DFT results

[r²SCAN] tetragonal AlVTi2 (P4/mmm): Ti–V nearest-neighbor distance = 2.72 angstrom, Ti–Al nearest-neighbor distance = 2.78 angstrom
[r²SCAN] cubic HfPtSr2O6 (Fm-3m): Pt–O nearest-neighbor distance = 1.99 angstrom, Hf–O nearest-neighbor distance = 2.04 angstrom, Sr–O nearest-neighbor distance = 2.85 angstrom
[r²SCAN] NaLi(NO3)2 (C2/c): N–O nearest-neighbor distance = 1.24 angstrom, Li–O nearest-neighbor distance = 2.15 angstrom, Na–O nearest-neighbor distance = 2.33 angstrom
[r2SCAN+rVV10] AgCd2GaSe2S2 (Pm): Ga–Se nearest-neighbor distance = 2.37 angstrom, Cd–S nearest-neighbor distance = 2.43 angstrom, Ag–S nearest-neighbor distance = 2.45 angstrom, Ga–S nearest-neighbor distance = 2.45 angstrom
[r²SCAN] orthorhombic Ir5Ce2B4 (Fmmm): Ir–B nearest-neighbor distance = 2.13 angstrom, Ce–B nearest-neighbor distance = 3.04 angstrom
[r2SCAN+rVV10] tetragonal InKI2 (P4/mmm): In–I nearest-neighbor distance = 3.47 angstrom, K–I nearest-neighbor distance = 3.47 angstrom
[r²SCAN] orthorhombic SnCrAuS3 (Cmcm): Au–S nearest-neighbor distance = 2.35 angstrom, Cr–S nearest-neighbor distance = 2.43 angstrom, Sn–S nearest-neighbor distance = 2.62 angstrom
[r2SCAN+rVV10] BiSn4TeSe2 (P2/m): Sn–Se nearest-neighbor distance = 2.99 angstrom, Bi–Sn nearest-neighbor distance = 3.10 angstrom, Sn–Te nearest-neighbor distance = 3.12 angstrom
[r²SCAN] Tm2O3 (Ia-3): Tm–O nearest-neighbor distance = 2.20 angstrom
[r²SCAN] orthorhombic Nb6Ta5Hf (Immm): Ta–Nb nearest-neighbor distance = 2.83 angstrom, Hf–Nb nearest-neighbor distance = 2.93 angstrom
[r²SCAN] tetragonal Co4MnTi5 (P4/mmm): Ti–Mn nearest-neighbor distance = 2.55 angstrom, Ti–Co nearest-neighbor distance = 2.56 angstrom
[r2SCAN+rVV10] monoclinic TaHfTe4 (C2/m): Ta–Te nearest-neighbor distance = 2.81 angstrom, Hf–Te nearest-neighbor distance = 2.86 angstrom
[r²SCAN] monoclinic KBeCmF6 (P2_1/m): Be–F nearest-neighbor distance = 1.53 angstrom, closest curium–fluorine separation = 2.34 angstrom, K–F nearest-neighbor distance = 2.74 angstrom
[r²SCAN] hexagonal GaZnTm (P6_3/mmc): Zn–Ga nearest-neighbor distance = 2.49 angstrom, Tm–Zn nearest-neighbor distance = 3.06 angstrom
[r²SCAN] orthorhombic Ga6V6Hf (Immm): dNN(V–V) = 2.56 angstrom, V–Ga nearest-neighbor distance = 2.62 angstrom, Hf–Ga nearest-neighbor distance = 2.78 angstrom
[r²SCAN] MoCoB (Pnma): Co–B nearest-neighbor distance = 2.06 angstrom, Mo–B nearest-neighbor distance = 2.37 angstrom
[r2SCAN+U] monoclinic WYSr2O6 (C2/m): W–O nearest-neighbor distance = 1.92 angstrom, Y–O nearest-neighbor distance = 2.22 angstrom, Sr–O nearest-neighbor distance = 2.54 angstrom
[r2SCAN+rVV10] monoclinic Sn2ScAgTe4 (P2/m): Sc–Te nearest-neighbor distance = 2.96 angstrom, Ag–Te nearest-neighbor distance = 2.99 angstrom, Sn–Te nearest-neighbor distance = 3.10 angstrom
[r2SCAN+rVV10] monoclinic CaAg2Na2Cl6 (C2/m): Ca–Cl nearest-neighbor distance = 2.71 angstrom, Ag–Cl nearest-neighbor distance = 2.74 angstrom, Na–Cl nearest-neighbor distance = 2.75 angstrom
[r2SCAN+rVV10] C15H15F3N4O2 (P-1): H–N nearest-neighbor distance = 1.02 angstrom, C–H nearest-neighbor distance = 1.08 angstrom, C–O nearest-neighbor distance = 1.24 angstrom, C–F nearest-neighbor distance = 1.34 angstrom, C–N nearest-neighbor distance = 1.35 angstrom
[r2SCAN+U] rhombohedral TiSc2CoO6 (R3): Ti–O nearest-neighbor distance = 1.90 angstrom, Co–O nearest-neighbor distance = 2.03 angstrom, Sc–O nearest-neighbor distance = 2.04 angstrom
[r2SCAN+rVV10] monoclinic BiY2Cs3Te6 (C2/m): Y–Te nearest-neighbor distance = 3.11 angstrom, Bi–Te nearest-neighbor distance = 3.15 angstrom, Cs–Te nearest-neighbor distance = 3.76 angstrom
[r2SCAN+rVV10] monoclinic PdCoTe4 (C2/m): Co–Te nearest-neighbor distance = 2.53 angstrom, Pd–Te nearest-neighbor distance = 2.68 angstrom
[r²SCAN] tetragonal Pt5CrP (P4/mmm): Pt–P nearest-neighbor distance = 2.43 angstrom, Cr–Pt nearest-neighbor distance = 2.76 angstrom
[r²SCAN] monoclinic HoPrNa2S4 (P2/m): Ho–S nearest-neighbor distance = 2.75 angstrom, Pr–S nearest-neighbor distance = 2.85 angstrom, Na–S nearest-neighbor distance = 2.90 angstrom
[r2SCAN+rVV10] monoclinic Nb3Te4S2 (C2/m): Nb–S nearest-neighbor distance = 2.41 angstrom, Nb–Te nearest-neighbor distance = 2.69 angstrom
[r2SCAN+rVV10] RbNaSe (P4/nmm): Na–Se nearest-neighbor distance = 2.91 angstrom, Rb–Se nearest-neighbor distance = 3.45 angstrom
[r²SCAN] tetragonal GaZn3Pt4Ca2 (P-4m2): Pt–Zn nearest-neighbor distance = 2.47 angstrom, Pt–Ga nearest-neighbor distance = 2.52 angstrom, Ca–Zn nearest-neighbor distance = 3.16 angstrom
[r2SCAN+rVV10] orthorhombic MnCuCs2Se4 (Fddd): Mn–Se nearest-neighbor distance = 2.28 angstrom, Cu–Se nearest-neighbor distance = 2.39 angstrom, Cs–Se nearest-neighbor distance = 3.59 angstrom
[r²SCAN] orthorhombic PtHfSi2 (Cmcm): dNN(Si–Si) = 2.33 angstrom, Pt–Si nearest-neighbor distance = 2.34 angstrom, Hf–Si nearest-neighbor distance = 2.77 angstrom
[r2SCAN+rVV10] trigonal ReThBr (P-3m1): dNN(Re–Re) = 2.49 angstrom, Th–Re nearest-neighbor distance = 3.00 angstrom, Th–Br nearest-neighbor distance = 3.13 angstrom
[r²SCAN] rhombohedral Cu6Si (R-3m): dNN(Cu–Cu) = 2.43 angstrom, Cu–Si nearest-neighbor distance = 2.43 angstrom